r2SCAN run on MgHg3S3Te (Pmn21, no. 31) finished: computed smallest direct gap = 0.658 eV
PBEsol run on TaWNbRu (F-43m) finished: formation energy = -0.11 eV per atom
WC run on intermetallic WNi2 (Immm, no. 71), under biaxial strain of +2% in the (001) plane, other dimensions fixed finished: density of states within about 0.2 eV of the Fermi level = 0.633 states/eV per atom, mean Fermi velocity = 4.068 10⁵ m/s
r2SCAN run on Ca3NP (P63/mmc, no. 194) finished: highest zone-centre vibration of the computed cell = 653.4 cm⁻¹
HSE06 run on intermetallic CrNi4 (I4/m, no. 87) finished: bulk modulus = 241 GPa
PBEsol run on Ga4Al3P3Sb4 (R3m, no. 160), under +2.25% shear between [0001] and [1-100] (remark: without LO-TO splitting) finished: highest zone-center phonon frequency = 423 cm⁻¹
PBEsol run on PbSnSSe (P2/m, no. 10), -1% axial strain in the [100] direction finished: energy relative to the unstrained cell = 0.486 meV/atom, uniaxial stress, positive in tension = -0.595 GPa
CHGNet 0.3.0 (machine-learned potential) run on Heusler Co2MnSb (Fm-3m, no. 225), pressurized to 6 GPa finished: volume = 13.1 Å³ per atom